{"compound": "second transition state in the aqueous cleavage of the Ge-O bond of GeF3-OSiH3 (a cluster model of SiGe's oxide) by HF", "system": "3 further explicit waters, etchant at 1 mol/L, associative path; at this point: Ge-O forms and H transfer", "method": "B3LYP-D4/C-PCM", "Ge–O distance to the leaving group [Å]": 1.796, "unsigned wavenumber of the imaginary mode [cm-1]": 57, "internuclear distance of the nascent Ge–O bond [Å]": 3.214, "entering group–reaction centre–leaving group angle [degrees]": 71}
{"compound": "the second intermediate in the aqueous cleavage of the Ge-O bond of Ge(OH)3-OH by H2O2 (keeping its O-O bond)", "system": "3 further explicit waters, etchant at 1 mol/L, associative path; at this point: adduct", "method": "B3LYP-D4/C-PCM", "Ge–O distance to the leaving group [Å]": 1.795}
{"compound": "second transition state in the aqueous cleavage of the Ge-O bond of GeH3-OH by OH⁻", "system": "3 further explicit waters, etchant at 1 mol/L, associative path; at this point: Ge-O breaks and H transfer", "method": "B3LYP-D4/C-PCM", "Ge–O distance to the leaving group [Å]": 2.348, "unsigned wavenumber of the imaginary mode [cm-1]": 630}
{"compound": "TS1 for H3O⁺ acid hydrolysis of the Ge-O bond in Ge(OH)3-OGe(OH)3, a GeO2 cluster model, in water", "system": "2 further explicit waters, etchant at 1 mol/L, associative path; at this point: Ge-O forms", "method": "B3LYP-D4/C-PCM", "Ge–O distance to the leaving group [Å]": 1.780, "unsigned wavenumber of the imaginary mode [cm-1]": 77, "internuclear distance of the nascent Ge–O bond [Å]": 2.383, "entering group–reaction centre–leaving group angle [degrees]": 86}